{"compound": "the aqueous equilibrium [Ni(C2O4)(H2O)4] ⇌ [Ni(C2O4)(OH)(H2O)3]⁻ + H⁺", "system": "ligand, in any protonation state: oxalate", "method": "ωB97M-V/SMD//B3LYP-D4 with 12 explicit outer waters", "remark": "this method missed its lab check; the method's mean absolute error on like measurements is 1.6 log units", "pKa at 25 °C": 10.3, "standard Gibbs energy of reaction at 25 °C [kJ/mol]": 58.7}
{"compound": "SiClN(CH3)2 adsorbed on Si-terminated ZrSi2(021) (axes c < a < b)", "method": "RPBE//rev-vdW-DF2", "remark": "the same calculation in rev-vdW-DF2 missed its lab check", "formation energy (against CH4(g), NH3(g), SiH4(g), HCl(g) and H2(g)) [eV]": 1.21}
{"compound": "the reaction CC(O)CHCO* → CHC(C)O* + CO* on Rh(211)", "method": "r²SCAN+rVV10//rev-vdW-DF2", "remark": "the same calculation in rev-vdW-DF2 missed its lab check; the slab's lower magnetic state isn't used", "activation barrier from the adsorbed reactant [eV]": 0.61}
{"compound": "indium gallium zinc oxide", "space_group": "R3m", "system": "As substituting for Zn (As_Zn), in the growth that favours it most, with chemical potentials relative to the elements of 0 eV for As and -1 eV for Zn", "method": "r²SCAN with HSE06 band edges", "remark": "an unsure finite-size correction; not checked against measurements", "formation energy with Fermi level at valence band top (charge +3) [eV]": -5.94, "formation energy with Fermi level in mid gap [eV]": -1.40}